MgCu5Al2 [I41/amd] by r²SCAN -> V/N 12.9 Å³ per atom